{"compound": "KCoF4", "space_group": "Cmcm, No. 63", "method": "HSE06", "formation enthalpy [eV/atom]": -2.56}
{"compound": "V3S4 (trivanadium tetrasulfide)", "space_group": "P6_3/m, No. 176", "method": "r2SCAN", "formation enthalpy [eV/atom]": -1.26}
{"compound": "CaMn2N2", "space_group": "I4/mmm, No. 139", "method": "r2SCAN", "formation enthalpy [eV/atom]": -0.60}
{"compound": "ZrCuSiAs-type LaZnAsO", "space_group": "P4/nmm, No. 129", "method": "r²SCAN+rVV10", "formation enthalpy [eV/atom]": -2.11}
{"compound": "WS2", "space_group": "Pm", "method": "PBE", "formation enthalpy [eV/atom]": -0.72, "expt.": "WS2 (hexagonal, P63/mmc): formation enthalpy -259.4 kJ/mol (298 K)"}
{"compound": "BaSc(BO3)(CO3)", "space_group": "R3c, No. 161", "method": "PBE", "formation enthalpy [eV/atom]": -2.64}
{"compound": "Mg2VF6", "space_group": "P4_2/mnm, No. 136", "method": "r²SCAN+U", "formation enthalpy [eV/atom]": -3.56}
{"compound": "ScGa4", "space_group": "Imma, No. 74", "method": "r2SCAN", "formation enthalpy [eV/atom]": -0.34}